Calculated properties

Task: estimate the PBEsol ΔSCF on HSE06 geometries result for an O atom (bonded to 1 W at 1.81 Å, 1 Ga at 1.91 Å and 1 In at 2.34 Å; bonded to the added W; 6.3 Å into the amorphous InGaZnO4 from the other interface) at W on Ga's site with added H (charge +4; 6.8 Å into the amorphous InGaZnO4 from the interface) in a stack of a-SiO2/a-InGaZnO4 stack (remark: atoms' shifts narrowly missed their lab check; one small model of the interface; includes a wider rearrangement of the stack; an unsure alignment).
Answer: O 1s binding energy shift relative to the average inside the defect-free amorphous InGaZnO4 1.91 eV, O 1s initial-state shift with respect to the average binding energy in the interior of the amorphous InGaZnO4 without the defect 1.90 eV and final-state shift ΔEFS(O 1s) vs. the mean line inside a-InGaZnO4 without the defect 0.01 eV

Task: estimate the r²SCAN result for In at the Σ9 (111)/(-1-15)[1-10] asymmetric tilt grain boundary in fcc Cu (substituting for Cu 3.4 Å from the boundary plane, one solute atom per 1.00 nm²) (remark: this method missed its lab check).
Answer: impurity segregation energy with respect to the substitutional position in bulk Cu (negative = attractive) -0.28 eV

Task: estimate the r²SCAN result for diffusion of Ta along the boundary of a Σ7 (321)[-111] symmetric tilt bicrystal of fcc Rh (remark: this method missed its lab check).
Answer: vacancy-mediated migration barrier of substitutional Ta on Rh sites along [-111], as an Ta–vacancy pair 0.98 eV and vacancy-mediated migration barrier of substitutional Ta on Rh sites along [1-45], as an Ta–vacancy pair 1.11 eV

Q: What does HSE06-D3(BJ)//r2SCAN+rVV10 give for the reaction Ge-H* + MgCp2 → Ge-Mg(C5H5)* + CpH (ligand exchange on a hydrogen-ended surface) on H-saturated Ge(100)-(2×1) dimer surface, one H per dimer atom (cell cross-section 1.28 nm² parallel to the surface) (remark: not checked against measurements)?
A: The precursor-state adsorption energy before reaction (negative = bound) is -0.61 eV, the energy of reaction between isolated reactants and isolated products is 0.20 eV, the reaction energy ΔE, separated reactants → adsorbed products (before desorption) is -0.34 eV and the E_des (product) is 0.54 eV.

Task: estimate the HSE06-D3//r2SCAN+rVV10 result for CoCp2 adsorbed on Si(111), with one Cl on each top Si atom (coverage 0.87 per nm², intact) (remark: not checked against measurements; the program warned about an electronic state; the gap nearly closes, so it's sensitive to the cell and method).
Answer: ΔE_ads (negative means binding) -0.54 eV

Q: What does HISS give for hydrogen interstitial (H_i) in amorphous In-Ta oxide with In:Ta = 5:1 (remark: a learned potential made the glass; not checked against measurements)?
A: The standard deviation over sites of the lowest single-hop barrier for proton transfer to another O, charge +1 is 0.28 eV.

Task: estimate the B2GP-PLYP-D3(BJ)//ωB97X-D3(BJ) result for the gas-phase dissociative electron attachment e⁻ + Y(allyl)3 → Y(allyl)2 + allyl⁻ (remark: not checked against measurements).
Answer: thermochemical onset at 0 K 2.79 eV

Q: What does HSE give for Te_O in monoclinic HfO2 (charge +1, spin 1/2, on the O site with 3 Hf at a mean 2.08 Å, about C1 symmetry, nucleus: O with 3 Hf at 2.05 to 2.16 Å, 3.18 Å from the atom with the most spin) (remark: this charge is never the stable one)?
A: The a_iso(¹⁷O) is -9.16 MHz, the axial component of the ¹⁷O hyperfine tensor, (A∥ − A_iso)/2 is -3.41 MHz, the oxygen-17 quadrupole coupling constant (QCC) is -0.96 MHz, the EFG asymmetry parameter η is 0.46, the spin-up minus spin-down electron count in the atom's Voronoi cell is 0.033 electrons and the site-projected net spin of s character (PAW sphere) is 0.001 electrons.

Task: estimate the HSE06 on r2SCAN geometries result for a Zn atom (bonded to 4 O; to 5 O without the defect; 2.22 Å from the defect) at an O vacancy (charge 0; the missing O was bonded to 2 In and 1 Zn; nearest metals In at 1.2 Å, In at 2.1 Å, Zn at 2.2 Å, Zn at 3.1 Å and In at 3.4 Å) in amorphous In-Zn oxide (In:Zn = 5:1) (remark: such values missed their lab check; a learned potential made the glass).
Answer: C_Q (e²qQ/h) of ⁶⁷Zn 30.9 MHz

Task: estimate the HSE06 on r2SCAN geometries result for a Ga atom (neighbours O at 1.84, 1.85 and 1.86 Å; H at 1.62 Å; nearest metal Zn at 3.01 Å; 1.62 Å from the defect) at an O vacancy holding one H (charge +1; as H on metal; the missing O was bonded to 2 Ga and 1 Zn; nearest metals Ga at 1.7 Å, Zn at 2.0 Å, Ga at 2.9 Å, Zn at 3.1 Å and Ga at 3.4 Å) in amorphous Ga-Zn oxide (Ga:Zn = 1:5) (remark: such values missed their lab check; a learned potential made the glass).
Answer: quadrupole interaction constant C_Q of the ⁷¹Ga nucleus 8.2 MHz and EFG asymmetry parameter η 0.79

Q: What does r²SCAN give for an N vacancy near the interface of SiO2 on Si3N4 (model 2) (2.2 Å into a-Si3N4 from interface 2, 3 Si neighbors, EF = E_VBM(a-Si3N4), N2 molecule reference) (remark: one site in one model; the defect moves or rebonds away from this site; not checked against measurements)?
A: The defect formation energy in charge state -3 is 13.10 eV.

Task: estimate the ωB97X-D3(BJ) result for the gas-phase protolysis Ir(Me-amd)(CO)2 + HI → IrI(CO)2 + HMe-amd (HMe-amd: N,N'-dimethylacetamidine, Me-amd: N,N'-dimethylacetamidinate).
Answer: first reactant's reacting Ir–N bond length 2.08 Å, Ir–N Mayer bond order in the first reactant (reacting bond) 1.02, q(Ir) (Hirshfeld, reactant 1) 0.06 e, H–I interatomic distance for the bond undergoing reaction in the second reactant 1.61 Å and Mayer bond order of the second reactant's reacting hydrogen–iodine bond 0.99